Calculated properties

isolated Mo atom adsorbed at the B-type ledge of Pd(111) (triangular microfacet geometry) by transition-state theory on PBEsol (remark: the same calculation in r2SCAN+rVV10 missed its lab check on barriers; the adatom is metastable, as it's lower once it enters or rearranges the surface; a lower route may have been missed; the program warned about an electronic state; functionals disagree on its spin; the prefactor is assumed, and may be tenfold off) -> exchange rate per path for step descent at 25 °C 1.7e+10 s⁻¹, exchange rate per path for step descent at 100 °C 5.2e+10 s⁻¹, exchange rate per path for step descent at 250 °C 1.9e+11 s⁻¹
isolated Rh adatom on Ag(111) at an A step (square microfacet) by transition-state theory on r²SCAN+rVV10 (remark: this method missed its lab check on barriers; the adatom is metastable, as it's lower once it enters or rearranges the surface; the prefactor is assumed, and may be tenfold off; only a scale, as the barrier is under 3 kT) -> exchange rate per path for step descent at 250 °C 1.1e+11 s⁻¹, exchange rate per path for step descent at 400 °C 2e+11 s⁻¹
isolated Cu adatom on Au(111) at an A step (square microfacet) by transition-state theory on RPBE with r²SCAN+rVV10's prefactor (remark: the same calculation in r2SCAN+rVV10 missed its lab check on barriers; the prefactor is assumed, and may be tenfold off) -> exchange rate per path for step descent at 25 °C 1.5e+10 s⁻¹, exchange rate per path for step descent at 100 °C 4.2e+10 s⁻¹
isolated Sb adatom on Al(111) at an A step (square microfacet) by transition-state theory on PBEsol with r²SCAN+rVV10's prefactor (remark: the same calculation in r2SCAN+rVV10 missed its lab check on barriers; the prefactor is assumed, and may be tenfold off) -> exchange rate per path for step descent at 25 °C 380000 s⁻¹, exchange rate per path for step descent at 100 °C 8.6e+06 s⁻¹, exchange rate per path for step descent at 250 °C 3e+08 s⁻¹, exchange rate per path for step descent at 400 °C 2.2e+09 s⁻¹